Simulation summary

r2SCAN predicts that the tetragonal Nb<sub>2</sub>Rh (101) surface (space group I4/mcm) (10.0 Å film) has an average DOS within approximately ±0.2 eV of the Fermi level of 1.074 states/eV per atom.

GAM predicts that trigonal ordered Sn<sub>0.5</sub>Ge<sub>1.5</sub>C (space group P3m1) has an average DOS within approximately ±0.2 eV of the Fermi level of 0.112 states/eV per atom.